formula; symmetry; case; method; remark; result
clean Ru(0001); -; "reaction Ti(NMe2)3* → Ti(NMe2)2* + NMe2* (further dissociation; following Ti(NMe2)4 → Ti(NMe2)3* + NMe2*; the grafted Ti is bonded to three Ru of the surface), 1.01 nm² simulation cell"; r2SCAN+rVV10; not checked against measurements; "activation barrier 0.67 eV; reverse barrier 0.09 eV"
polar orthorhombic (Pca21) HfO2 with Mg on 6.25% of the cation sites and compensating vacancies on 3.12% of the O sites; -; 0 GPa, Hf30Mg2O62 quasirandom supercell, single configuration, single domain, 1-axis on the long axis, 3-axis on the polarization vector as defined from cubic fluorite; HSE06; not checked against measurements; "piezoelectric constant e33 -0.78 C/m²; piezoelectric constant e31 -1.12 C/m²; piezoelectric constant e32 -1.03 C/m²; piezoelectric constant e15 -0.10 C/m²; piezoelectric constant e24 0.53 C/m²"
marcasite-type RuP2; Pnnm; -; RPBE//rev-vdW-DF2; not checked against measurements; formation energy (from solid Ru and black phosphorus) -0.6 eV/atom
wet-etch step in which aqueous HF2⁻ breaks the Ge-Si bond of the SiGe cluster model Ge(OH)2F-SiH3; -; extra explicit waters: 3, etchant: 1 M, mechanism: associative, path: alternative to the lowest found; LC-ωPBE-D3(BJ)/SMD//B3LYP-D4; "this method missed its lab check; ωB97M-V's barriers for Ge and SiGe are far above those from measured etch rates"; Gibbs energy barrier at 25 °C (largest rise from the reactants or any minimum reached first) 176.0 kJ/mol
As-doped wurtzite AlN (8.33% anion substitution); -; fully relaxed Al48N44As4 supercell; LDA; the same calculation in r2SCAN+rVV10 missed its lab check; electromechanical coupling kt² 6.0 %
Ti_Hf substitutional defect in the TiN(001)/m-HfO2(010)/TiN(001) heterostructure with 3.7 O/nm² in excess; -; in the m-HfO2 dielectric, 3.2 Å from the terminating plane of the electrode at interface 1, first shell of 6 O, density per area 9.4×10¹³ cm⁻²; r2SCAN; one site in one model; "number of Bader electrons that the electrode gains from the defect 0.04; length of the Ti atom's shortest bond, to O 1.77 Å; Bader charge of the Ti atom 2.32 e"
C7H4O3²⁻(aq); -; "singlet; ligand, in any protonation state: salicylate"; ωB97M-V/SMD//B3LYP-D4 with no outer waters; -; "HOMO energy -7.191 eV; LUMO energy (may be a diffuse state) 1.165 eV; continuum solvation energy -875.1 kJ/mol; dipole moment (about the center of mass) 13.85 D"
gas-phase dissociative ionization e⁻ + Ir(Me-amd)(CO)2 → Ir(CO)2 + Me-amd⁺ (rearranged) + 2 e⁻; -; Me-amd: N,N'-dimethylacetamidinato; r2SCAN-D4//ωB97X-D3(BJ); not checked against measurements; thermochemical threshold energy at 0 K 12.61 eV
Σ11 (441)/(-2-25)[1-10] asymmetric tilt grain boundary in rock-salt TiN; -; -; PBEsol; not checked against measurements; grain boundary energy 2.693 J/m²
HCl adspecies on the Si termination of tetragonal MoSi2(112); -; -; RPBE//rev-vdW-DF2; the same calculation in rev-vdW-DF2 missed its lab check; adsorption energy (negative if bound) 0.01 eV
amorphous InGaZnO4; -; "O atom (of those within 4 Å) whose 1s level changes most at an O vacancy holding one H (charge -1; with two electrons trapped on metals)"; r2SCAN; "such values missed their lab check; a learned potential made the glass; some sites may ionize in a larger cell; some sites aren't minima in HSE06; some sites include a lasting rearrangement of the glass; most sites are probably less stable than at charge +1"; "size of the quadrupole coupling C_Q of ¹⁷O (mean over 47 sites) 3.89 MHz; size of the quadrupole coupling C_Q of ¹⁷O (lowest of 47 sites) 1.70 MHz; size of the quadrupole coupling C_Q of ¹⁷O (highest of 47 sites) 6.32 MHz; scatter (1σ) of the size of the quadrupole coupling C_Q of ¹⁷O (over 47 sites) 1.17 MHz; size of the quadrupole coupling C_Q of ¹⁷O (mean over the 4 sites where it's bonded to 2 Ga and 1 Zn) 4.75 MHz; size of the quadrupole coupling C_Q of ¹⁷O (mean over the 4 sites where it's bonded to 1 Ga and 2 Zn) 3.99 MHz"
wet-etch step in which aqueous OH⁻ breaks the Sn-O bond of the SnO2 cluster model Sn(OH)3-OSn(OH)3; -; no further explicit waters, etchant at 1 mol/L, hydrolysis; r2SCAN-D4/SMD//B3LYP-D4; "this method missed its lab check; includes the metal's uptake of water; the metal may hold too few waters; with so few waters the separated reactants lie too high, so the etchant seems too reactive; forms with a further bridge, which can be much lower, were left out"; "Gibbs energy of the reactant complex relative to the separated reactants (25 °C) -132.5 kJ/mol; Gibbs energy of the transition state relative to the separated reactants (Sn-O breaks, 25 °C) -36.5 kJ/mol; Gibbs energy of the product complex relative to the separated reactants (25 °C) -50.7 kJ/mol"
α-quartz SiO2(0001) with 9.7 F per nm²; -; recoil ejection of O from the surface, PKA: O with 2 O–Si bonds to the surface, depth from topmost atom: 1.87 Å, E_PKA = 12.62 eV, direction: outward normal, cell: 1.44 nm², temperature: 0 K, one trajectory; r2SCAN molecular dynamics; -; "kinetic energy of the O along the normal (at 4.5 fs) 10.31 eV; kinetic energy of the O along the normal (at 9.67 fs) 6.76 eV; kinetic energy of the O along the normal (at 16.24 fs) 3.57 eV; kinetic energy of the O along the normal (at 25.05 fs) 2.27 eV; kinetic energy of the O along the normal (at 34.27 fs) 1.47 eV; kinetic energy of the O along the normal (at 48.98 fs) 0.73 eV"
Cu_i in amorphous Ta40W35Si25; -; relaxed from the largest voids, site-averaged; r2SCAN; a learned potential made the glass; "Bader charge of Cu (at rest) -0.78 e; Bader volume of Cu (at rest) 13.1 Å³; magnetic moment of Cu (at rest) 0.0 μB; distance from Cu to its nearest atom (at rest) 2.27 Å"
ligand-exchange equilibrium [TaO(OH)3(H2O)2] + HNO2 ⇌ [Ta(NO2)(OH)4(H2O)] + H2O in water; -; ligand, in any protonation state: nitrite; ωB97M-V/SMD//B3LYP-D4 with no outer waters; not checked against measurements, and ωB97M-V/SMD's mean absolute error on binding constants is 8.1 log units; "log10 of the equilibrium constant at 25 °C 4.4; standard Gibbs energy of reaction at 25 °C -24.9 kJ/mol"
a free-standing (010) film of 3 cation layers cut from monoclinic (P21/c) ZrO2; -; bare; r2SCAN+rVV10; "not checked against measurements; it may have no barrier to the lower form; only metastable"; "effective coordination number in cation layer 1 (counted from the surface, mean of both faces) 5.0; effective coordination number in cation layer 2 (counted from the surface, mean of both faces) 6.8"
atomic F adsorbed on Ru/Si-terminated CsCl-type RuSi(110); -; -; optB88-vdW//rev-vdW-DF2; the same calculation in rev-vdW-DF2 missed its lab check on binding energies; "harmonic free energy of adsorption at 10 Pa (200 °C) -3.79 eV; harmonic free energy of adsorption at 10 Pa (300 °C) -3.58 eV; harmonic free energy of adsorption at 10 Pa (400 °C) -3.38 eV"
diamond cubic Si; Fd-3m; Y in an interstitial position (Y_i), charge +2, spin 1/2, about C3v symmetry, nucleus: Si with 4 Si at 2.31 to 2.54 Å and 1 Y at 2.55 Å, 2.55 Å from the atom with the most spin; PBEsol on HSE06 geometries; the isotropic part lacks core polarization; "isotropic ²⁹Si hyperfine coupling a -97.7 MHz; axial ²⁹Si hyperfine coupling b (A∥ = a + 2b) -1.87 MHz"
parallel bilayer of BN in Ab Ab stacking; -; under -2% biaxial strain, stacking listed bottom to top, anions in uppercase; r2SCAN+rVV10; not checked against measurements; "energy relative to Ab Bc stacking 26.45 meV per unit cell; interlayer spacing between the facing atomic planes 3.554 Å"
Si3H8 adsorbed on Si-terminated PtSi(011) (axes b < a < c); -; -; detailed balance with unit sticking on r2SCAN+rVV10//rev-vdW-DF2; the same calculation in rev-vdW-DF2 missed its lab check on binding energies; "log10 of the desorption rate constant in s⁻¹ (200 °C) 11.5; log10 of the desorption rate constant in s⁻¹ (300 °C) 12.3; log10 of the desorption rate constant in s⁻¹ (400 °C) 12.8"
reaction HCOF(g) + e⁻ → HCO⁻(g) + F(g); -; -; r2SCAN-D4//ωB97X-D3(BJ); not checked against measurements; thermochemical threshold energy at 0 K 4.90 eV
the gas-phase reaction ReCp(CO)2(CNMe) → ReCp(CO)(CNMe) + CO; -; CNMe: methyl isocyanide; ωB97M(2)//PBE0-D3(BJ); "not checked against measurements; a ground state's spin is unsure"; bond dissociation enthalpy at 298 K 296.1 kJ/mol
reaction of SiH3-F with aqueous H3O⁺ that breaks the Si-F bond by acid hydrolysis; -; 3 extra explicit H2O, [etchant] = 1 M, associative pathway; ωB97M-V/SMD//B3LYP-D4; "this method missed its lab check; probably too high, as the hydronium must stay beside the bond"; "electronic energy of the reactant complex relative to the separated reactants -17.8 kJ/mol; electronic energy of the intermediate relative to the separated reactants (adduct) -12.6 kJ/mol; electronic energy of the second transition state relative to the separated reactants (Si-F breaks and H transfer) 28.7 kJ/mol; electronic energy of the product complex relative to the separated reactants 14.7 kJ/mol"
the reaction CH3CH* → CH3C* + H* on Co/Si-terminated CoSi(100); -; -; RPBE//rev-vdW-DF2; not checked against measurements; reaction energy (each species adsorbed separately) 0.42 eV